Pd2NiGe4 (palladium nickel germanide) [R-3m] by GGA-PBEsol -> density of states within about 0.2 eV of the Fermi level 0.392 states/eV per atom
HfS (hafnium sulfide) [P63/mmc] by LAK -> density of states within about 0.2 eV of the Fermi level 0.279 states/eV per atom, mean Fermi velocity 5.489 10⁵ m/s
Ca2CrO4 (calcium chromium oxide) [I4/mmm] by WC -> density of states within about 0.2 eV of the Fermi level 0.350 states/eV per atom, spin polarisation near the Fermi level 89.87 %, largest spin moment on one atom 1.680 μB
Ti2Ru4Ni2B [I4/mmm] by BEEF-vdW -> density of states within about 0.2 eV of the Fermi level 0.608 states/eV per atom
FeCN2 [P63/mmc] by PBEsol+SOC (remark: not the ground state) -> density of states within about 0.2 eV of the Fermi level 0.562 states/eV per atom, largest spin moment on one atom 3.467 μB, largest orbital moment on one atom, in size 0.073 μB
PtNb2S4Se2 [C2/m] by SOGGA11 -> density of states within about 0.2 eV of the Fermi level 0.178 states/eV per atom
Nb2AuC (niobium gold carbide) [P63/mmc], biaxial ε∥ = +1%, (11-20) plane by r2SCAN meta-GGA -> density of states within about 0.2 eV of the Fermi level 0.516 states/eV per atom, energy relative to the unstrained cell 2.971 meV/atom, mean in-plane stress, positive in tension 3.327 GPa
BaAuP (barium gold phosphide) [I-4m2] by AM05 -> density of states within about 0.2 eV of the Fermi level 0.151 states/eV per atom